[WC] YSc3In2N6 (space group Cm), [100] axis strained uniaxially by -2.25%: reciprocal of the direction-averaged inverse hole effective mass = 0.669 m₀
[optB88-vdW] CuTaS3 (space group Pnma), biaxially strained by -1% in the (001) plane (remark: doubtful: the gap is so narrow that the bands may be inverted): reciprocal of the direction-averaged inverse hole effective mass = 1.438 m₀
[GGA-PBE] CsLuS2O8 (space group C2/m), +1% biaxial strain in the (100) plane (remark: doubtful): reciprocal of the direction-averaged inverse hole effective mass = 3.572 m₀
[PBEsol+D3(BJ)] MgZn2S3 (space group P3m1): reciprocal of the direction-averaged inverse hole effective mass = 0.422 m₀
[LAK] CsGeI3 (space group P4/mbm): reciprocal of the direction-averaged inverse hole effective mass = 0.049 m₀
[GGA-PBEsol] rock-salt NaBr (space group Fm-3m), P = 3 GPa: reciprocal of the direction-averaged inverse hole effective mass = 0.854 m₀
[GLLB-SC] CaGa2Se4 (space group I-4): reciprocal of the direction-averaged inverse hole effective mass = 1.329 m₀
[DFT-LDA] HfZr2SnO8 (space group C222) (remark: doubtful): reciprocal of the direction-averaged inverse hole effective mass = 2.899 m₀
[SCAN] Sn9Si3O16 (space group C222) (remark: doubtful): reciprocal of the direction-averaged inverse hole effective mass = 1.695 m₀
[GGA-PBEsol] Cs3AgO (space group P63/mmc), biaxially strained by -1% in the (10-10) plane (remark: doubtful): reciprocal of the direction-averaged inverse hole effective mass = 1.124 m₀
[PW91] PbSO4 (space group Pmn21) (remark: doubtful): reciprocal of the direction-averaged inverse hole effective mass = 0.814 m₀
[GGA-PBEsol] LaHO2 (space group P21/m), biaxially strained by -4.5% in the (001) plane: reciprocal of the direction-averaged inverse hole effective mass = 3.171 m₀, strain energy per atom = 27.78 meV/atom, average in-plane stress (tensile positive) = -7.697 GPa
[DFT-LDA] LiBiHf2O6 (space group Fm-3m) (remark: doubtful): reciprocal of the direction-averaged inverse hole effective mass = 1.652 m₀
[r2SCAN+rVV10] MgSnS2 (space group P4/nmm), P = 2 GPa: reciprocal of the direction-averaged inverse hole effective mass = 0.926 m₀
[GGA-PBE] Na2Be3S4 (space group P-6m2) (remark: doubtful): reciprocal of the direction-averaged inverse hole effective mass = 0.740 m₀, isotropic shear modulus μ (Hill approximation) = 20.95 GPa, Hill-averaged Young's modulus = 53.36 GPa, second-order elastic constant C11 = 125.5 GPa, second-order elastic constant C12 = 37.90 GPa, second-order elastic constant C13 = 11.84 GPa
[DFT-LDA] B4N3P (space group Imm2) (remark: doubtful): reciprocal of the direction-averaged inverse hole effective mass = 0.450 m₀
[DFT-LDA] Sn2Ge6Se5Te3 (space group Pm): reciprocal of the direction-averaged inverse hole effective mass = 0.311 m₀
[GLLB-SC] Mo4S4SeTe3 (space group Cm), biaxially strained by -0.8% in the (100) plane (remark: doubtful): reciprocal of the direction-averaged inverse hole effective mass = 1.391 m₀
[GGA-PBEsol] Mg4Cd4S5Se3 (space group R3m): reciprocal of the direction-averaged inverse hole effective mass = 0.440 m₀
[GGA-PBEsol] Sc4O3Se3 (space group P2/m) (remark: doubtful: the gap is so narrow that the bands may be inverted): reciprocal of the direction-averaged inverse hole effective mass = 0.993 m₀
[GGA-PBEsol] TaVO5 (space group P21/m): reciprocal of the direction-averaged inverse hole effective mass = 2.519 m₀
[GGA-PBEsol] Sc5GaN6 (space group C2/m) (remark: doubtful: the gap is so narrow that the bands may be inverted): reciprocal of the direction-averaged inverse hole effective mass = 0.427 m₀
[PBE+U+D3(BJ)-ATM] ZnSn3O4 (space group I4mm), [001] axis strained by +2%, remaining dimensions unchanged: reciprocal of the direction-averaged inverse hole effective mass = 1.165 m₀, strain energy per atom = 0.662 meV/atom, uniaxial stress σ (positive in tension) = 0.578 GPa
[GGA-PBEsol] high quartz (SiO2), biaxially strained by +3% in the (0001) plane, cell otherwise fixed (remark: doubtful): reciprocal of the direction-averaged inverse hole effective mass = 2.579 m₀
[revPBE+D3(BJ)] GaAl2N3 (space group P63mc), shear strain of +1.8% between the [1-100] and [0001] directions: reciprocal of the direction-averaged inverse hole effective mass = 0.781 m₀
[DFT-LDA] NaCaBr3 (space group Pm-3m): reciprocal of the direction-averaged inverse hole effective mass = 1.383 m₀
[DFT-LDA] cobalt blue (CoAl2O4): reciprocal of the direction-averaged inverse hole effective mass = 3.783 m₀, largest single-site spin moment (m_max) = 2.437 μ_B; vs measured: ordered moment 1.9 μB (spinel, for Co, collinear, along [001])
[r²SCAN] PbAl2ZrO6 (space group R32): reciprocal of the direction-averaged inverse hole effective mass = 1.305 m₀
[r2SCAN+rVV10] TiBr2, ultrathin sheet: reciprocal of the direction-averaged inverse hole effective mass = 2.071 m₀
[GGA-PBEsol] LiGeTaO5 (space group C2/c), +2.4% uniaxial strain along [010], other dimensions held (remark: doubtful): reciprocal of the direction-averaged inverse hole effective mass = 3.531 m₀
[GGA-PBE] SnBiInTe4, sheet: reciprocal of the direction-averaged inverse hole effective mass = 0.240 m₀
[GGA-PBEsol] BaSrHf2O6 (space group P4/mmm), biaxially strained by +1% in the (001) plane (remark: doubtful): reciprocal of the direction-averaged inverse hole effective mass = 1.261 m₀